1. Cu6ZnO8 [Fm-3m], Mn substituting for Zn, 1 in 4: N12 (remark: doubtful) net μ$_{spin}$ per cell 1.035 μB
2. Sc$_{2}$Sb$_{2}$SeS$_{5}$ [Pm, no. 6]: BEEF-vdW E$_{form}$ -1.1 eV per atom
3. cesium nickel fluoride [R3m, no. 160], $\mathrm{Sb_{Ni}}$ (site 1 of 2), 1 out of 6: DFT-r2SCAN substitution energy 2.3 eV
4. Mg$_{2}$HfGa$_{5}$(100) slab [I4/mmm, no. 139], 10.0 Å slab: r2SCAN+SOC density of states N(E) averaged over approximately E$_{F}$ ± 0.2 eV 0.410 states/eV per atom
5. Ti6ZnTe2 [P-62m]: DFT-HSE06 (remark: doubtful: it includes the strain energy of another functional's geometry) E$_{form}$ -0.4 eV per atom
6. Au$_{3}$Sn$_{2}$Bi$_{2}$ [C2/m, no. 12], $\mathrm{As_{Bi}}$, 12.5% As doping: DFT-r2SCAN a-axis lattice constant 12.92 Å, unit cell dimension b 4.324 Å, unit cell dimension c 7.531 Å, mean dopant-site bond length (CN = 5) 2.808 Å, ΔV/V (per-atom volumes) -2.358 %
7. Mg$_{2}$WPd$_{9}$ [P4/mmm, no. 123], $\mathrm{Al_{Mg}}$, 1 out of 8: r2SCAN+SOC (remark: doubtful: it includes the strain energy of another functional's geometry) substitution energy -0.6 eV
8. ScTiGe$_{4}$(010) slab [Amm2, no. 38], 3.7 Å slab: DFT-r2SCAN work function φ 4.6 eV
9. MgCdHgS$_{3}$ [Cm, no. 8], $\mathrm{Zn_{Hg}}$ (site 2 of 2), 1 out of 4: DFT-HSE06 computed widest DOS gap near the Fermi level E$_{F}$ 2.217 eV, computed highest occupied to lowest unoccupied eigenvalue gap 2.217 eV
10. K5F4Cl [R-3m], Ba substituting for K (site 2 of 3), 1 in 15: DFT-HSE06 (remark: doubtful: the run may have ended in a false, metastable or unconverged electronic or spin state) computed widest DOS gap near the Fermi level E$_{F}$ 5.942 eV
11. Ba5Mg [P4/mmm]: PET-MAD-S 1.6 (machine-learned potential) E$_{form}$ 0.0 eV per atom
12. Zn$_{4}$SSePo$_{2}$ [I$\bar{4}$2m, no. 121]: PET-MAD-S 1.6 (machine-learned potential) E$_{form}$ -0.6 eV per atom
13. nickel aluminate [I4$_{1}$/amd, no. 141], $\mathrm{Cr_{Al}}$, 1 out of 8: PBEsol+DMFT largest screened d-shell local moment in the paramagnetic phase 2.954 μB, largest instantaneous d-shell moment m$_{inst}$ 3.108 μB
14. Hf5TaRu6 [Immm]: DFT-PBEsol Debye temperature Θ$_{D}$ from the average sound velocity 345.0 K
15. HfNb$_{3}$O$_{6}$ [R$\bar{3}$, no. 148], $\mathrm{Y_{Hf}}$, 1 out of 4: SevenNet-l3i5 (machine-learned potential) substitution energy 0.2 eV
16. BSe [Fmm2], sheet, 3 layers: v2-sregTM conduction band minimum below the vacuum level 3.1 eV
17. Ir$_{2}$Cu$_{3}$(10$\bar{1}$1) slab [R$\bar{3}$m, no. 166], 6.9 Å slab: DFT-PBEsol computed band gap E$_{g}$ 0.0 eV
18. Ca$_{9}$Te$_{2}$SeC$_{9}$ [P$\bar{6}$2m, no. 189]: rSCAN m$_{e}$* 1.19 mₑ
19. Cu4P4As3N5 [P1]: DFT-r2SCAN As–neighbour distance averaged over the 2 closest atoms 2.279 Å
20. Mg$_{4}$Ir$_{2}$GeSi [P$\bar{6}$m2, no. 187]: DFT (LDA) (remark: doubtful: it includes the strain energy of another functional's geometry) E$_{form}$ -0.5 eV per atom
21. CuB2C8N8 [C2/m], sheet, 1 layer: HSEsol largest local spin magnetic moment μ$_{spin}$ 0.801 μB
22. CaCu2GeS4 [I-42m]: DFT-HSE06 computed band gap E$_{g}$ 2.5 eV
23. Np$_{2}$Pt$_{2}$In [P4/mbm, no. 127]: OFR2 density of states N(E) averaged over approximately E$_{F}$ ± 0.2 eV 1.332 states/eV per atom, DOS spin polarization near E$_{F}$ 50.28 %, largest local spin magnetic moment μ$_{spin}$ 3.407 μB
24. ScRh$_{4}$ [C2/m, no. 12], $\mathrm{Lu_{Sc}}$, 1 out of 6: mBEEF density of states N(E) averaged over approximately E$_{F}$ ± 0.4 eV 0.925 states/eV per atom